crystal, space group, system, theory, remark, result
"CF₄/m-HfO₂(1̄11), hydroxylated (terminal OH: 2.3 nm⁻², bridging OH: 2.3 nm⁻², H₂O: 2.3 nm⁻²)", -, "intact molecule, surface coverage 0.76 nm^-2", ωB97M-V//r2SCAN+rVV10, not checked against measurements, "energy of adsorption, negative when adsorption is favorable -0.32 eV"
hydroxylated (0001) surface of α-Al₂O₃ with a bridging OH density of 15.3 nm⁻², -, "Si atom (bonded to 2 H, and to O of the surface) of intact adsorbed SiH2, adsorbed at an areal density of 0.73/nm²", HSE06 ΔSCF on r2SCAN+rVV10 geometries, "its lab check passed, but had no case like this", "Si 2p3/2 core ionization energy (relative to the vacuum level of the surface with no adsorbate, calibrated using one experimental peak) 104.17 eV"
amorphous InGaZnO4, -, "O vacancy (charge +1; the missing O was bonded to 2 Ga and 1 Zn; nearest metals Ga at 1.7 Å, Ga at 1.8 Å, Zn at 2.0 Å, In at 3.7 Å and Zn at 3.8 Å)", r2SCAN meta-GGA, not checked against measurements; a learned potential made the glass; this form is never the stable one in HSE06, "overall ESR hyperfine broadening from In, Ga and H nuclei (standard deviation σ) 60.6 mT; rms EPR linewidth ΔB_rms (whole pattern, In, Ga and H hyperfine structure, top-contributing nucleus left out) 42.3 mT; fractional spin participation ratio in a supercell of approximately 170 atoms 0.052"
InGaZnO₄ (space group R3m) doped with 3.1×10²¹ cm⁻³ Ge on 25% of the Zn sites, -, "Ga and Zn on separate crystal planes, periodically arranged neutral dopants, cell fixed to the undoped r2SCAN one, spin-orbit interaction omitted", r2SCAN meta-GGA, not checked against measurements; the Fermi level is uncertain, Fermi energy measured from the bottom of the conduction band 2.637 eV
"Zr-doped monoclinic HfO₂ (P21/c, 75% of cation sites) with the dopants successively filling adjacent cation planes perpendicular to the a axis of the polar phase", -, unstrained Zr₂₄Hf₈O₆₄ supercell, DFT (PBEsol), -, calculated bandgap energy (counting any defect levels) 3.60 eV
"Zr-doped polar orthorhombic (Pca2_1) HfO₂ with Zr on 25% of cation sites, the dopants filling adjacent cation planes normal to the polar phase's c axis in turn", -, "crossing pathway (O through the cation planes, via Pbcm), uniform ferroelectric switching in a Hf₂₄Zr₈O₆₄ supercell at zero stress", HSE06 on r2SCAN+rVV10 geometries, -, calculated bandgap energy (at the transition state) 5.81 eV
"SiOCH model surface of methylated a-SiO₂ (2.8 Si-CH₃/nm², 1.4 OH/nm²)", -, "reaction O-H* + Ru(EtCp)2 → O-Ru(EtCp)* + EtCpH (Ru(EtCp)2 = bis(ethylcyclopentadienyl)ruthenium), surface cell area 1.45 nm²", ωB97M-V//r2SCAN+rVV10, not checked against measurements; one patch of a glass that a learned potential made; the slab may have a lower form, energy change of reaction from isolated reactants to adsorbed products 0.45 eV; net reaction energy with reactants and products at infinite separation 2.02 eV; desorption energy E_des of the gas-phase product 1.57 eV
bare ruthenium(0001), -, "reaction [C5H7O2]* + Ru(chd)(CO)3 → [C5H7O2]Ru(chd)(CO)2* + CO (Ru(chd)(CO)3 = tricarbonyl(1,3-cyclohexadiene)ruthenium) at a full inhibitor layer of acetylacetone (enol) (bound by Hacac → C5H7O2* + ½ H2; 2.5 per nm²), surface cell area 1.57 nm²", r2SCAN+rVV10, an unconfirmed saddle, q_Bader of the reacting O atom at the transition state -1.18 e; q_Bader of the reacting Ru atom at the transition state 0.79 e; q_Bader of the reacting C atom at the transition state 1.16 e
a-Si₃N₄ with 4.3 NH₂/nm² and 4.3 NH/nm², -, "tetrakis(dimethylamido)hafnium adsorbed on a full inhibitor layer of butylamine (bound by BuNH2 → C4H11N*; 1.7 per nm²), surface cell area 1.16 nm²", transition-state theory on optB88-vdW//r2SCAN+rVV10, not checked against measurements; one patch of a glass that a learned potential made; the reference layer relaxed to a lower form; the slab has a lower form; with estimated vibrations, "Ea(molecular desorption, 250 °C) in the Arrhenius rate law 1.35 eV; common logarithm of k_des in s⁻¹ for the molecularly adsorbed species leaving intact at 150 °C 7.9; common logarithm of k_des in s⁻¹ for the molecularly adsorbed species leaving intact at 250 °C 11.0; common logarithm of k_des in s⁻¹ for the molecularly adsorbed species leaving intact at 350 °C 13.1"
4H-SiC, -, "H in an interstitial position neighboring a vacancy on the C sublattice, 4H polytype, charge +1, Cs symmetry, local vibrational mode: the only one, mainly a stretch of Si-H", r2SCAN meta-GGA, may depend on the cell's size and k-points, kinetic energy distribution (KED) fraction for the H atom in the defect 0.95; angle between the c axis and the displacement of the defect H atom 16 deg
Si dangling bond with two Si and one O back bonds near the Si(001)/HfO₂ interface, -, "0.4 Å into the Si from interface 1, the upper (001) face of Si against HfO2, total charge 0, reaction: Si• + H2O → Si-OH + H", HSE06 hybrid DFT, "one path at one site in one model; the released atom ends up bonded, not free; an end point may not be fully relaxed; the path dips below its start; not checked against measurements", "reaction energy, ΔE -0.29 eV"
gas-phase dissociative ionization e⁻ + Ga(C5Me5)Me2 → Ga(C5Me5)Me + CH3⁺ + 2 e⁻, -, -, B2GP-PLYP-D3(BJ)//ωB97X-D3(BJ), not checked against measurements, thermochemical threshold at 0 K 12.79 eV
cristobalite-like GeSe₂, I4̄2d, C atom occupying a Ge lattice site, r2SCAN+rVV10 with HSE06 band edges, a further charge may be stable, most positive thermodynamically stable charge state 0.00 e
corundum-type Ga₂O₃, -, "Y atom occupying a Ga lattice site, isotropic average, with 1e20 neutral defects per cm³", r2SCAN + T-matrix and Boltzmann transport, this method missed its lab check, κL reduction at room temperature 12 %; thermal resistivity increment ΔW (300 K) 8.6 m K/kW
freestanding (101)-oriented rutile SnO₂ (P42/mnm) film 6 cation layers thick, -, "per face and per 27 Å² cell: 1 O exchanged, each for 2 Cl", LDA on r2SCAN+rVV10 geometries, not checked against measurements, "surface energy γ (mean of both faces, relative to the crystal and free HCl and H2O at 0 K) 0.75 J/m2; energy relative to the bulk rutile (P42/mnm) phase and free HCl and H2O at 0 K 211.2 meV per cation; energy of the exchange reaction between the bare film and HCl, evolving H₂O, per O replaced by 2 Cl (negative if exothermic) -1.787 eV; absolute vacuum-level difference between the two surfaces 0.01 eV"
amorphous TiO2 with 4.1 OH per nm², -, "reaction O-H* + Ti(NMe2)4 → O-Ti(NMe2)3* + HNMe2 (Ti(NMe2)4 = tetrakis(dimethylamido)titanium), 1.46 nm² cell", ωB97M-V//r2SCAN+rVV10, not checked against measurements; one patch of a glass that a learned potential made, energy change of reaction from isolated reactants to adsorbed products -2.61 eV; net reaction energy with reactants and products at infinite separation -1.91 eV; desorption energy E_des of the gas-phase product 0.69 eV
"ZrO₂:Y (Pca2₁, 6.25% cation-site substitution, 1.56% of O sites vacant for charge balance)", -, "(111) film, +2% biaxial strain, Zr₃₀Y₂O₆₃ SQS cell, homogeneous polarization switching via the tetragonal phase", r2SCAN+rVV10, not checked against measurements; the tetragonal structure is distorted, ferroelectric switching barrier 21.2 meV per formula unit; end-point energy difference of the switching path (final minus initial) at fixed dopant arrangement 11.4 meV per formula unit; spontaneous polarization Ps (half the switched charge along c) 41.9 μC/cm2; Ps along the film normal 23.8 μC/cm2
bare molybdenum(110), -, "reaction [C5H14NSi]* + GaCl3 → Cl* + [C5H14NSi]GaCl2* at a full inhibitor layer of (dimethylamino)trimethylsilane (bound by SiMe3(NMe2) → SiC5H14N* + ½ H2; 2.0 per nm²), 10 Pa gas pressure, 1.54 nm² cell", transition-state theory on optB88-vdW//r2SCAN+rVV10, not checked against measurements; an upper limit; with estimated vibrations, log10 of the reaction probability per impingement at T = 250 °C 0.0
MgAl₂O₄ with an amorphous structure, -, "reaction Al-O + H2O → Al-OH + H-O of one molecule with one Al-O bond, at a representative 1.91 Å Al–O bond, attacked Al coordinated by 6 O, leaving O by 3 Al and 1 Mg at 91°, 95° and 166° to the bond", r2SCAN on r2SCAN+rVV10 geometries, "barely checked against measurements; a learned potential made the glass; other bonds change too; probably about 0.2 eV too low, to judge by coupled cluster on molecules; the search is unsure in glasses with a metal", TS energy (relative to the isolated molecule and bare glass) 2.31 eV
gas-phase reaction GeH3(NHtBu) → GeH2 + tBuNH2, -, -, r2SCAN-D4//PBE0-D3(BJ), not checked against measurements, ΔH(298 K) of reaction 158.7 kJ mol⁻¹
zinc-blende Ge₀.₅Si₀.₅, -, W in an interstitial position, HSE06 hybrid DFT, this charge state isn't settled, "shortest W–Si separation, defect charge +2 2.41 Å"
amorphous oxide with a metal composition of In:Ga:Zn = 1:2:1, -, "Zn atom (with a share of the trapped electrons; neighbours O at 1.95, 1.99 and 2.07 Å; nearest metal In at 2.67 Å; 1.75 Å from the defect) at an O vacancy holding one H (charge -1; as H on metal; the missing O was bonded to 3 Ga; nearest metals In at 1.6 Å, Zn at 1.7 Å, In at 2.6 Å, Ga at 2.7 Å and Zn at 3.9 Å)", r2SCAN meta-GGA, "not checked against measurements; a learned potential made the glass; metals trap two of the electrons, and in HSE06 such forms are almost never as stable as charge +1; without the cell's charged background, about 0.2 eV higher per unit of positive charge; with the core hole its sign may differ", initial-state Zn 1s binding energy relative to the average for zinc in the defect-free film 0.61 eV; initial-state Zn 1s core-level shift (CLS) from the same atom's binding energy in the pristine structure 0.27 eV
amorphous In-Ga oxide (In:Ga = 3:1), -, "H atom (neighbours In at 1.69 Å (which has 4 O); nearest O at 2.28 and 2.39 Å) at interstitial H (charge -1; as H on metal; nearest metals In at 1.7 Å, Ga at 2.3 Å, In at 3.0 Å, Ga at 3.2 Å and Ga at 3.2 Å)", LAK on r2SCAN geometries, "such values missed their lab check, which had only other elements; a learned potential made the glass; the structure isn't a minimum in HSE06; usually not the lowest form at this charge; includes a lasting rearrangement of the glass", C_Q(²H) 0.081 MHz; quadrupole asymmetry parameter η 0.11
product complex of the gas-phase ligand exchange Ir(EtCp)(cod) + Al(CH3)3 → Ir(CH3)(cod) + Al(EtCp)(CH3)2, -, "singlet; cod: 1,5-cyclooctadiene", ωB97X-D3(BJ), -, molar entropy at 298 K and 1 bar referenced to the isolated reactants -198.9 J/(mol K); r(Ir–Al) for the extra bond linking the two reactants 2.46 Å; Ir-Al Mayer bond order (extra bond between the reactants) 0.53; net Hirshfeld charge on the first reactant moiety 0.18 e
phosphorus–molybdenum neutral-atom pair in isolation, -, for the lowest-energy unrestricted determinant found, scalar-relativistic r2SCAN, -, ⟨S²⟩(R = 1.8 Å) 3.82; ⟨S²⟩(R = 2 Å) 3.99
one Re atom on free-standing pristine monolayer 1H-WSe2, -, -, RPBE on r2SCAN+rVV10 geometries, not checked against measurements; a trap on the path costs more to leave, "permeation barrier across the sheet, referenced to the landing site 0.05 eV"
CH₂CCHC* on Rh(111), -, -, rev-vdW-DF2, -, "q_ads (Bader) -0.50 e; work-function difference between the surface with and without the adsorbate, one adsorbate per 1.01 nm² -0.47 eV; highest harmonic vibrational frequency of the adsorbate 3028 cm^-1"
pristine TiN(100), -, "ordered monolayer of the thiol C11H24OS (R-SH → RS* + ½ H2, R = 11-hydroxyundecyl), areal density 4.48 nm⁻², 2-molecule supercell", BEEF-vdW on rev-vdW-DF2 geometries, this kind of calculation missed its lab check; such changes were mostly too negative, work function change upon coating 1.03 eV
"interstitial nitrogen impurity in an asymmetric Σ75 coincidence boundary of fcc copper, (3 4̄ 0)/(2 1̄1 10), 52.2°", -, "rank 30 among 90 sites, lowest MLIP energy first, solute density 1.04 nm⁻²", r2SCAN + Landauer transport, this method missed its lab check on pure metals' clean boundaries, change in specific resistance relative to the clean grain boundary 0.122 fΩ m²; area-normalized resistance 0.318 fΩ m²; mean reflection coefficient for electrons 27.1 %; ballistic Landauer conductance per unit area 0.8517 ×10¹⁵ S/m²
RhSi, P21/c, "r2SCAN structure, axes a < b < c", r2SCAN meta-GGA, -, "ρ×λ figure of merit (constant mean free path, from the isotropic average of the conductivity tensor) 97.8 ×10⁻¹⁶ Ω m²"
alpha-Ti, -, substitutional P, RPBE, the same calculation in PBEsol missed its lab check, "algebraically smallest eigenvalue of Pij, the elastic dipole tensor (positive if the crystal expands) -6.9 eV; intermediate eigenvalue of the elastic dipole tensor (positive for lattice expansion) -6.5 eV; highest principal component of the elastic dipole tensor, P_max (positive for expansion of the host) -6.5 eV"
Ta₂V₃Si (tantalum vanadium silicide), P6₃/mmc, relaxed using the r2SCAN functional, HSE06 hybrid DFT, -, average Fermi velocity 3.41 ×10⁵ m/s